With DFT (LDA), we obtain for Au5Ni [C2/m] a mean density of states in a window of roughly ±0.2 eV centred on E_F of 0.450 states/eV per atom. Calculations on SnIn3Pt4 [I4/mmm] with optPBE-vdW yield a mean density of states in a window of roughly ±0.2 eV centred on E_F of 0.404 states/eV per atom. With r2SCAN+SOC, we obtain for Pd3Mn2Ge [P-3m1] (at 6 GPa) a mean density of states in a window of roughly ±0.2 eV centred on E_F of 0.396 states/eV per atom, a maximum site-projected spin moment of 4.107 μ_B and a largest single-atom μ_orb (magnitude) of 0.017 μ_B. Calculations on Nb3B4 [Immm] (+1.5% shear strain between [010] and [100]) with DFT (LDA) yield a mean density of states in a window of roughly ±0.2 eV centred on E_F of 0.297 states/eV per atom. Calculations on Au5La [F-43m] with r2SCAN+SOC yield a mean density of states in a window of roughly ±0.2 eV centred on E_F of 0.499 states/eV per atom. Calculations on Bi2LaIn2Ag [P-3m1] (on the lattice of AgLi2LaBi2) with vdW-DF-C09 yield a mean density of states in a window of roughly ±0.2 eV centred on E_F of 0.561 states/eV per atom. Calculations on Al2In3N4As [Imm2] (+0.8% biaxial strain in the (001) plane) with WC yield a mean density of states in a window of roughly ±0.2 eV centred on E_F of 0.084 states/eV per atom. With DFT-r2SCAN, we obtain for LaKP [Imm2] (at 6 GPa) (remark: doubtful: the average over energy may be far from the value at the Fermi level itself, and can even change the other way) a mean density of states in a window of roughly ±0.2 eV centred on E_F of 0.492 states/eV per atom.